* NbWV2S8 (P3m1, No. 156), neutral interstitial O, simulation box of 36 atoms: r²SCAN+D3(BJ) density of states within about 0.4 eV of the Fermi level 0.235 states/eV per atom, spin polarisation near the Fermi level -29.81 %, net spin moment of the cell 8.092 μB, largest spin moment on one atom 0.995 μB
* Ti2Ag (I4/mmm, No. 139), Na-for-Ag substitution, 20% Na substitution: HISS density of states within about 0.4 eV of the Fermi level 0.461 states/eV per atom
* BaRh2P2 (I4/mmm, No. 139), neutral Ba vacancy, simulation box of 25 atoms: PBEsol density of states within about 0.4 eV of the Fermi level 0.571 states/eV per atom
* W7Mo5 (Cmmm): r²SCAN-L density of states within about 0.4 eV of the Fermi level 0.549 states/eV per atom
* Nb5WC3 (P3m1, No. 156), Zr-for-W substitution, substitution level 1/4: PBEsol density of states within about 0.4 eV of the Fermi level 0.483 states/eV per atom
* Ca2LaIn9 (P4/mmm, No. 123), Sr-for-Ca substitution, substitution level 1/4: HSE12 density of states within about 0.4 eV of the Fermi level 0.407 states/eV per atom
* Ca2Pt4Al3Si (P-4m2, No. 115), neutral Al-on-Pt antisite (site 1 of 3), simulation box of 30 atoms: r2SCAN density of states within about 0.4 eV of the Fermi level 0.442 states/eV per atom
* rutile vanadium dioxide, Ru-for-vanadium substitution, 12.5% Ru substitution: LDA density of states within about 0.4 eV of the Fermi level 0.566 states/eV per atom, spin polarisation near the Fermi level 50.18 %, net spin moment of the cell 4.619 μB, largest spin moment on one atom 0.854 μB
* Sc3RuCoGa4 (P3, No. 143): HSE06 density of states within about 0.4 eV of the Fermi level 0.393 states/eV per atom
* FeCuSb2Te2 (Pmc21, No. 26): LDA (VWN) (remark: not the ground state) density of states within about 0.4 eV of the Fermi level 0.723 states/eV per atom, spin polarisation near the Fermi level -56.94 %, largest spin moment on one atom 2.250 μB
* Lu4B3C4 (P2/m, No. 10), neutral Lu vacancy (5-fold site), simulation box of 44 atoms: OFR2 density of states within about 0.4 eV of the Fermi level 0.234 states/eV per atom
* Hf8TeSeS2 (Imm2, No. 44): r2SCAN density of states within about 0.4 eV of the Fermi level 0.406 states/eV per atom, energy of mixing from Hf4SeS and Hf4TeS in the P-6m2 structure 13.35 meV/atom
* MgNi2Al (Fm-3m, No. 225), neutral interstitial C, simulation box of 32 atoms: HSE06 density of states within about 0.4 eV of the Fermi level 0.318 states/eV per atom
* 1T-zirconium ditelluride, Ba-for-Zr substitution, substitution level 1/9: HSE06 density of states within about 0.4 eV of the Fermi level 0.251 states/eV per atom
* Cu2Al3 (P-3m1, No. 164): PBEsol density of states within about 0.4 eV of the Fermi level 0.269 states/eV per atom
* Cu3AsS4 (P-43m), Sn substituting for As, 1 in 4: r2SCAN density of states within about 0.4 eV of the Fermi level 0.371 states/eV per atom